compound, symmetry, system, theory, mean outward relaxation of the nearest neighbours around the defect [angstrom], maximum host-atom displacement [angstrom]
Sn2Ge3SSe4, Cm, "neutral germanium vacancy (V_Ge) (site 3 of 3), 30-atom supercell", PBEsol, 0.079, 0.207